Simulation summary

single Cu atom on free-standing graphene with a single C vacancy (biaxial tension, 6%)
functional: HSE06+rVV10 on r2SCAN+rVV10 geometries
remark: not checked against measurements; leaving the opening costs more
penetration barrier through the sheet from the landing site: 0.22 eV

C₂H₄ on 2×1-reconstructed Si₀.₅Ge₀.₅(100) with both atoms of each dimer capped by one Cl, coverage 0.82 per nm², intact
functional: r2SCAN+rVV10
remark: one random arrangement of the alloy; at best metastable, as a reacted form is lower in r2SCAN+rVV10
surface distortion energy: 0.00 eV
adsorbate deformation energy: 0.00 eV
interaction energy of the strained adsorbate and surface in the distortion/interaction analysis: -0.17 eV
E_ads,nl (nonlocal dispersion part of the adsorption energy): -0.11 eV
ΔZPE_ads: 0.02 eV
highest adsorbate harmonic frequency: 3221 cm^-1

gas-phase oxidative addition CoCp(CO) + Si2H6 → Co(SiH3)2Cp(CO)
functional: PW6B95-D3(BJ)//ωB97X-D3(BJ)
remark: the same calculation in ωB97M-V missed its lab check on transition metals' reaction enthalpies
heat of reaction ΔH at 298 K: -101.1 kJ mol⁻¹

gaseous PtOF, name: fluorooxoplatinum
functional: PBE0-D3(BJ)//ωB97X-D3(BJ)
remark: not checked against measurements; a ground state's spin is unsure
ionization energy without geometry relaxation: 11.09 eV
adiabatic ionisation energy: 10.92 eV
vertical EA: 3.47 eV
adiabatic electron affinity: 3.48 eV

the aqueous conversion of [Cu(C2H3N3)(H2O)2]⁺ (distorted T-shaped, singlet, ligand bound by 1 ring N, protonated at ring N) to [Cu(C2H3N3)(H2O)2]⁺ (T-shaped, singlet, ligand bound by 1 ring N, protonated at ring N), ligand, in any protonation state: 1,2,4-triazole
functional: ωB97M-V/SMD//B3LYP-D4 with no outer waters
remark: not checked against measurements
ΔG°(25 °C): 5.3 kJ mol⁻¹

MgO, Cr atom occupying a Mg lattice site (Cr_{Mg}), charge +1, 3 unpaired electrons, no free-carrier scattering, 1e20 defects/cm³
functional: r2SCAN + T-matrix and Boltzmann transport
remark: this method missed its lab check on dopants that give free carriers; leaves out scattering by the defect's spin or reorientation
average mass-only phonon-defect scattering rate at 2 THz: 0.13 ns⁻¹
average mass-only phonon-defect scattering rate at 3 THz: 0.88 ns⁻¹
average mass-only phonon-defect scattering rate at 4 THz: 4.2 ns⁻¹
average mass-only phonon-defect scattering rate at 6 THz: 87 ns⁻¹
average mass-only phonon-defect scattering rate at 8 THz: 46 ns⁻¹
average mass-only phonon-defect scattering rate at 12 THz: 16 ns⁻¹

amorphous TiO2 with 4.1 OH per nm², reaction [C6H5N]H* + Hf(NMe2)4 → [C6H5N]Hf(NMe2)3* + HNMe2 (Hf(NMe2)4 = tetrakis(dimethylamido)hafnium) at a full inhibitor layer of aniline (bound by aniline + OH* → C6H6N* + H2O; 2.7 per nm²), less one molecule per cell,, 1.46 nm² cell, gas at 10 Pa
functional: transition-state theory on HSE06-D3(BJ)//r2SCAN+rVV10
remark: not checked against measurements; one patch of a glass that a learned potential made; with estimated vibrations
log10 of the site-normalized net reaction rate in s⁻¹ at 150 °C, with competing channels neglected: -6.1
log10 of the site-normalized net reaction rate in s⁻¹ at 250 °C, with competing channels neglected: -2.4
log10 of the site-normalized net reaction rate in s⁻¹ at 350 °C, with competing channels neglected: -0.9

Mo* on Mo(110) in the presence of 14.3 preadsorbed Si* per nm², 1.12 nm² cell
functional: optB88-vdW//rev-vdW-DF2
remark: the same calculation in rev-vdW-DF2 missed its lab check on clean surfaces; the surface itself rearranges
formation energy relative to the Mo bulk phase: 0.09 eV
change in adsorbate binding energy from the clean surface (positive = weakened, negative = strengthened): -0.94 eV

InGaZnO₄ (amorphous, quench rate = 270 K/ps), Ga atom (bonded to 4 O and 1 H; to 4 O without the defect; 1.81 Å from the defect) at interstitial H (charge -1; as H on metal; nearest metals Ga at 1.7 Å, Ga at 1.8 Å, Ga at 2.5 Å, In at 2.8 Å and Ga at 3.2 Å)
functional: DFT-r2SCAN
remark: not checked against measurements; a learned potential made the glass; usually not the lowest form at this charge; includes a lasting rearrangement of the glass; without the cell's charged background, about 0.2 eV higher per unit of positive charge; with the core hole its sign may differ
Ga 1s binding energy shift in the initial-state approximation, relative to the Ga mean in the pristine film: -0.12 eV
Ga 1s BE shift (initial state only, same atom, defective minus pristine): -0.03 eV

Hf₀.₅Zr₀.₅O₂:Ca (Pca2₁, 3.12% cation-site substitution, 1.56% of O sites vacant for charge balance), (111) film at -2% biaxial strain, one quasi-random Zr16Hf15CaO63 cell, lowest unconstrained path found for polarization reversal in 32 formula units
functional: HSE06 on r2SCAN+rVV10 geometries
calculated electronic band gap (at the transition state): 5.3 eV

a parallel bilayer of WSe2 in AbA BcB stacking, at +2% biaxial strain, sites lettered from the bottom, anions in capitals
functional: r2SCAN+rVV10
remark: not checked against measurements
valence band maximum at the Γ point with respect to the top-surface vacuum level: -5.139 eV
fraction of the VBM state localized on layer 1 from the bottom: 46 %
fraction of the VBM state localized on layer 2 from the bottom: 54 %
E_CBM(K) − E_vac (top side): -4.046 eV
projected weight of the lowest-energy conduction band state on layer 1 from the bottom: 100 %
projected weight of the lowest-energy conduction band state on layer 2 from the bottom: 0.00 %

WOCl4 adsorbed on bare α-Al2O3(0001), coverage 0.73 per nm², reacted: split into WOCl2 (on Al and O) and 2 × Cl (on Al), 2 W-Cl bonds opened
functional: rev-vdW-DF2//r2SCAN+rVV10
remark: not checked against measurements; other products may be lower
reactive adsorption energy from the gas (negative if exothermic): -2.99 eV

alpha-quartz SiO2 [P3221], Zr on Si's site, net spin 0 μB at charge 0 and 1 μB at charge -1
functional: HISS
remark: the same atoms are lower as another defect; such barriers missed their lab check, and real ones can be far lower
classical activation energy for electron capture at charge 0, from the CC diagram: 0.17 eV

a-SiBCN containing 8 at.% H (Si₂₈B₂₄N₅₄C₈H₁₀ cell), reaction B-N + H2O → B-OH + H-N of one molecule with one B-N bond, at one 1.46 Å bond picked for a low transition state, with the attacked B bonded to 2 N and 1 C, and the leaving N to 1 B and 2 Si at angles of 109° and 114° to the bond, with the molecule beside it, before it reacts
functional: r2SCAN+rVV10
remark: the glass is a bond-switching model
distance of the departing nitrogen atom from the attacked boron atom: 1.48 angstrom
B–O distance (attacked atom to the molecule's O): 3.33 angstrom
r(O_mol···H_transferred): 0.97 angstrom
interatomic distance between the departing N and the migrating H: 3.41 angstrom

ζ-Fe2N-type V₂C, r2SCAN structure, axes a < c < b
functional: LAK
⟨v_F⟩: 2.65 ×10⁵ m/s

Cu₃Al [Pmmn], Cu self-interstitial (Cuᵢ), with the a axis shorter than b
functional: r2SCAN + transition-state theory with r2SCAN vibrations
remark: this method missed its lab check on diffusion in compounds; the barrier is too low for transition-state theory
log₁₀ of the defect's own diffusivity parallel to b (cm²/s, not multiplied by defect concentration) at 300 °C: -2.4

aqueous [Ru(HPO4)(H2O)5]⁺, octahedral, doublet, ligand bound by 1 phosphoryl O, protonated at phosphoryl O; ligand, in any protonation state: phosphate
functional: B3LYP-D4/C-PCM with 12 explicit outer waters
mean length of the Ru–O bonds to the ligand's phosphoryl donors: 2.033 angstrom
Ru–water bond distance (avg.): 2.065 angstrom
n_HB donated to outer-shell waters: 9
number of H-bonds accepted by the solute from the outer waters: 5

gas-phase dissociation SnF4(PH3)⁺ (in loosely held pieces) → SnF3(PH3)⁺ + F
functional: ωB97M-V//ωB97X-D3(BJ)
remark: not checked against measurements
dissociation energy at 0 K: 2.41 eV

thermal ALD of WSi2 on Si-terminated tetragonal WSi2(112) from WBr5, then SiH4, then H2, doses: 10 Pa for 2 s then 100 Pa for 10 s then 100 Pa for 10 s, with 5 s purges
functional: a mean-field microkinetic model on RPBE//rev-vdW-DF2 (worse than guessing on published processes)
remark: this model missed its lab check; growth from the precursor alone may be false; some by-products' volatility is assumed; saturation is unsure, as dense layers rebuild the surface; no growth of WSi2; that may be false, as this functional puts deposition too far uphill
net Si GPC at 200 °C: -0.062 atoms/nm²
net W GPC at 200 °C: -0.031 atoms/nm²
net Si GPC at 300 °C: 0.00 atoms/nm²
net W GPC at 300 °C: 0.049 atoms/nm²

a-Ga-Zn-O (cation ratio Ga:Zn = 1:2), O atom (bonded to 2 Ga and 2 Zn at 1.87 to 2.21 Å), defect-free, quenched sample 2
functional: r2SCAN with semicore states
remark: such values missed their lab check; a learned potential made the glass
¹⁷O NMR quadrupolar coupling parameter C_Q: 1.55 MHz

gas-phase dissociative ionization e⁻ + SnMeBr2 → SnMeBr + Br⁺ + 2 e⁻
functional: CCSD(T)//ωB97X-D3(BJ)
remark: not checked against measurements
thermochemical threshold at 0 K: 13.60 eV

the aqueous reaction H3PO4 + Sn(OH)3(OIn(OH)2(H2O)) → P(O)(OH)2(OIn(OH)2(H2O)) + Sn(OH)4, undissociated molecules at 1 mol/L in pure water, no explicit solvent
functional: LC-ωPBE-D3(BJ)/SMD//B3LYP-D4
remark: checked against only a few measurements
reaction free energy at 25 °C: -45.5 kJ mol⁻¹

gaseous NbHCpCl(CO)3
functional: ωB97X-D3(BJ)
magnitude of the dipole moment: 5.11 D

SiC [P63mc], interstitial Cu at the triple Shockley stacking fault (5,3) on (0001), 4H polytype, Zhdanov numbers counted towards the Si face, charge +1
functional: r2SCAN (VASP)
Bader partial charge of copper at the most energetically favourable position within or adjacent to the fault: 0.3 e
minimum Cu–C separation for the most stable site at or adjacent to the fault: 1.966 angstrom
copper Bader net charge away from the fault (bulk-like site): 0.3 e
smallest copper–carbon separation well away from the fault: 1.963 angstrom